formula & space group & case & method & remark & result \\
\hline
anticotunnite Li$_2$S & - & (010)-oriented surface, 3.8 Å thick & HISS & - & VBM depth below vacuum 5.28 eV \\
Au$_5$AgSb & P4/mmm, no. 123 & point defect Si$_{\mathrm{Sb}}$, 1/4 substitution & HSE12 & doubtful & DOS near E$_F$ (about ±0.4 eV) 0.252 states/eV per atom \\
Hf$_2$CuGa & Fm$\bar{3}$m, no. 225 & (110)-oriented surface, 6.9 Å thick & HSE06 & doubtful: it includes the strain energy of another functional's geometry & surface energy γ 1.83 J/m2 \\
Ti$_6$V$_6$Cr$_2$Cu & Fmmm, no. 69 & - & r2SCAN & doubtful & DOS near E$_F$ (about ±0.4 eV) 1.166 states/eV per atom; spin polarization near the Fermi level -20.36 %; maximum spin magnetic moment on a single atom 2.629 Bohr magnetons \\
RbSO2H & C2/m & - & r2SCAN & - & computed width of the largest electronic gap close to E$_F$ 4.009 eV; computed energy gap between occupied and unoccupied states 4.009 eV \\
VW$_4$Si$_3$ & I4/mcm, no. 140 & (100)-oriented surface, 9.6 Å thick & rev-vdW-DF2 & doubtful: it includes the strain energy of another functional's geometry & surface energy γ 3.23 J/m2 \\
HfBiTe & R$\bar{3}$m, no. 166 & 2D slab, 1 monolayer & optB88-vdW & - & DOS near E$_F$ (about ±0.2 eV) 0.485 states/eV per atom \\
sodium scandium chromium selenide Na2ScCrSe4 & P2/m & Cd_Cr defect, 1 in 4 & r2SCAN & doubtful: the moment doesn't fit the electron count, so bands are partly filled on this k-mesh & total magnetic moment per cell 8.444 Bohr magnetons; maximum spin magnetic moment on a single atom 3.082 Bohr magnetons \\
TiW4 & I4/m & - & MACE-MPA-0 (machine-learned potential) & - & enthalpy of formation -0.08 eV/atom \\
Cu4Rh2Ti5Al & I4mm & - & MACE-MPA-0 (machine-learned potential) & - & enthalpy of formation -0.36 eV/atom \\
Rb$_4$Hg$_2$O & C2/m, no. 12 & (110)-oriented surface, 4.1 Å thick & PBEsol & - & DOS near E$_F$ (about ±0.2 eV) 0.638 states/eV per atom \\
KAg2AlF6 & R-3 & Hg substituting for Al, 1 in 4 & PBEsol & - & total magnetic moment per cell 1 Bohr magnetons; maximum spin magnetic moment on a single atom 0.146 Bohr magnetons \\
LaBrI2 & P21/m & - & r²SCAN+SOC & - & computed energy band gap 2.45 eV \\
BaZnOS & P3m1, no. 156 & (11$\bar{2}$0)-oriented surface, 6.0 Å thick & HSE06 & - & electron affinity 1.63 eV \\
Mn$_3$FeS$_6$ & R$\bar{3}$, no. 148 & point defect Ni$_{\mathrm{Mn}}$ (site 1 of 2), 1/9 substitution & r2SCAN & doubtful & DOS near E$_F$ (about ±0.4 eV) 0.500 states/eV per atom; spin polarization near the Fermi level 24.80 %; total magnetic moment per cell 37.73 Bohr magnetons; maximum spin magnetic moment on a single atom 4.015 Bohr magnetons \\
Nb$_3$IrPt$_2$ & P4/mmm, no. 123 & (110)-oriented surface, 7.9 Å thick & PET-OMAD-S (machine-learned potential) & - & surface energy γ 2.60 J/m2 \\
TiAlN$_2$ & P3m1, no. 156 & - & r2SCAN & - & DOS near E$_F$ (about ±0.4 eV) 0.435 states/eV per atom \\
Cs$_3$ReO$_5$ & Cmcm, no. 63 & point defect N$_{\mathrm{O}}$ (site 3 of 3), 1/20 substitution & r²SCAN+D3(BJ)-ATM & - & total magnetic moment per cell 1 Bohr magnetons; maximum spin magnetic moment on a single atom 0.686 Bohr magnetons \\
Pt$_3$NiAl$_4$ & P4/mmm, no. 123 & - & PBEsol & - & DOS near E$_F$ (about ±0.4 eV) 0.379 states/eV per atom; polycrystalline shear modulus in the Voigt-Reuss-Hill approximation 42.45 GPa; Hill-averaged Young's modulus 118.7 GPa; elastic stiffness constant C$_{11}$ 209.5 GPa; elastic stiffness constant C$_{12}$ 184.2 GPa; elastic stiffness constant C$_{13}$ 188.2 GPa \\
Sr$_5$Sn$_3$ & Fmmm, no. 69 & point defect Sn$_{\mathrm{i}}^{0}$, supercell of 32 atoms, under tin-rich conditions & BEEF-vdW & doubtful: it includes the strain energy of another functional's geometry & defect formation enthalpy ΔH$_f$ 0.51 eV \\
BaRh$_6$Ge$_4$ & P$\bar{6}$m2, no. 187 & point defect N$_{\mathrm{i}}^{0}$, 33-site supercell, all Δμ = 0 relative to the elemental phases & r2SCAN & - & defect formation enthalpy ΔH$_f$ 2.14 eV \\
Co$_2$AgCu & R3m, no. 160 & - & r2SCAN & - & net magnetization 0.92 μB per atom \\
YNbN$_2$ & Pnma, no. 62 & point defect V$_{\mathrm{N}}^{0}$ (next to 2 Nb), 32-site supercell, all Δμ = 0 relative to the elemental phases & PBEsol & - & defect formation enthalpy ΔH$_f$ 3.16 eV \\
Y$_2$PtAg & P4/mmm, no. 123 & - & r²SCAN+SOC & - & mean carrier speed at the Fermi energy 6.139 10⁵ m/s \\